Computed values

Cr-Al compound CrAl4 (I4/m) by HSE (remark: without LO-TO splitting) → highest phonon wavenumber at q = 0 (without LO–TO splitting) 413 cm⁻¹